DFT results

RPBE//rev-vdW-DF2 gives ZnCl adsorbed on the W (110) facet (remark: the same calculation in rev-vdW-DF2 missed its lab check) a formation energy (against Zn(s), HCl(g) and H2(g)) of -1.47 eV.
LAK ΔSCF on r²SCAN geometries gives an O atom (bonded to 1 Si at 1.66 Å and 2 Hf at 2.23 to 2.27 Å; bonded to the added Si; 2.0 Å into the amorphous HfO2 from the electrode's outer plane) at Si on Ti's site (0.9 Å outside the electrode's outer plane) in a stack of amorphous HfO2 between TiN(001) electrodes with 5.2 more O per nm² (remark: atoms' shifts narrowly missed their lab check; one small model of the interface; the stack has a lower, rebuilt form; includes a wider rearrangement of the stack; atoms move off their sites) a core-level O 1s binding-energy shift (relative to the same atom without the defect) of 1.25 eV.
HSE06 (partly with r²SCAN force constants) + T-matrix and Boltzmann transport predicts that cadmium on the gallium site (CdGa) in GaN (gallium(III) nitride) (defect charge -1, conc. 1E20 cm-3, w/o free-carrier scattering, directional avg.) (remark: the same calculation in r2SCAN missed its lab check on dopants that give free carriers; the defect's scattering is probably a little low) has a lattice thermal conductivity at 300 K (free paths limited by boundaries to 20 nm) of 17.0 W/(m K), a lattice thermal conductivity at 300 K (free paths limited by boundaries to 100 nm) of 37.4 W/(m K) and a lattice thermal conductivity at 300 K (free paths limited by boundaries to 1000 nm) of 69.2 W/(m K).
HSE06 hybrid DFT predicts that the vacancy–vacancy complex (VO–VO) in hexagonal lanthanum(III) oxide (P3̄m1, #164) (charge -3, spin 3/2, on the O site with 4 La at a mean 2.39 Å and the O site with 4 La at a mean 2.39 Å, about C2h symmetry, nucleus: La with 5 O at 2.40 to 2.90 Å, with the most spin, mean of 2 alike) (remark: hardly checked against measurements for such a metal; the ground state is unsure; the orbital term is left out, and may be large; the isotropic part lacks core polarization) has an isotropic ¹³⁹La hyperfine coupling a of 135 MHz and an axial ¹³⁹La hyperfine coupling b (A∥ = a + 2b) of 5.64 MHz.
transition-state theory on r²SCAN+rVV10 predicts that tricarbonyl(trimethylenemethane)ruthenium adsorbed on a full inhibitor layer of aniline (bound by aniline + OH* → C6H6N* + H2O; 4.2 per nm²), less one molecule per cell, on amorphous HfO₂ with 6.7×10¹⁴ OH/cm² (lateral cell area 1.19 nm², under 10 Pa of gas) (remark: not checked against measurements; one patch of a glass that a learned potential made; with estimated vibrations) has a log10 of the equilibrium fractional coverage by the intact molecule, ignoring reactions (250 °C) of -8.9.
ωB97X-D3(BJ) gives gaseous Sn(O)Me⁺ (singlet, rearranged, cation of: methyloxotin) a Sn-O distance of 1.856 Å and a Sn-C distance of 3.289 Å.
ωB97M-V/SMD//B3LYP-D4 predicts that the aqueous cleavage of the Si-C bond of Si(NH2)3-CH2SiH3 (a cluster model of SiCN) by HF (3 further explicit waters, etchant at 1 mol/L, associative path) (remark: this method missed its lab check) has an electronic energy of the product complex relative to the separated reactants of -202.3 kJ/mol.
r²SCAN+rVV10 gives an N atom (bonded to 2 C and Hf) of intact adsorbed HfCp(NMe2)3 on bare Si(100) in the p(2×2) buckled-dimer reconstruction (at a coverage of 0.85/nm²) (remark: partly dissociated, with a bond stretched by over 18%) a bond length N-C of 1.46 Å, a bond length N-Hf of 2.06 Å and a height above the adsorbate-free surface's top heavy atom of 3.1 Å.
optB88-vdW//rev-vdW-DF2 gives c-[CH(O)CH₂CH₂CHCHCH]* + O* → c-[CCHCH(O)CH₂CH₂CH]* + OH* on Ru(0001) (remark: the same calculation in rev-vdW-DF2 missed its lab check) an activation barrier from the separately adsorbed reactants of 1.73 eV.
transition-state theory on optB88-vdW//r²SCAN+rVV10 gives MoCl5 adsorbed on a full inhibitor layer of aniline (bound by aniline + OH* → C6H6N* + H2O; 2.7 per nm²), less one molecule per cell, on amorphous TiO₂ with 4.1×10¹⁴ OH/cm² (in-plane cell area 1.46 nm²) (remark: not checked against measurements; one patch of a glass that a learned potential made; with estimated vibrations) a Arrhenius activation energy of molecular desorption (400 °C) of 1.73 eV, a log10 of the rate constant of molecular desorption in s⁻¹ (250 °C) of 1.8, a log10 of the rate constant of molecular desorption in s⁻¹ (400 °C) of 5.6 and a log10 of the rate constant of molecular desorption in s⁻¹ (550 °C) of 7.9.
HSE06 hybrid DFT gives As on Al's site in α-Al2O3 (R-3c) (charge -1, spin 1/2, about C3 symmetry, nucleus: Al with 6 O at 1.89 to 1.95 Å, 3.11 Å from the atom with the most spin) a quadrupole coupling eQVzz/h of ²⁷Al of 1.90 MHz, a field-gradient asymmetry η of 0.00, a net spin on the atom (in its Voronoi cell) of -0.001 electrons, a net p spin on the atom (in its PAW sphere) of -0.001 electrons and a net d spin on the atom (in its PAW sphere) of -0.001 electrons.
PBEsol ΔSCF on r²SCAN+rVV10 geometries gives a surface Al atom (bonded to 6 Ru and 3 Al, and to S of the adsorbate; 0.2 Å below the adsorbate-free surface's top heavy atom) beside intact adsorbed thiophene on bare RuAl(110) (coverage 1.00 per nm²) (remark: its lab check passed, but had no case like this; at best metastable, as a reacted form is lower) a core-level Al 2p3/2 binding-energy shift (relative to the substrate's own line) of 0.58 eV.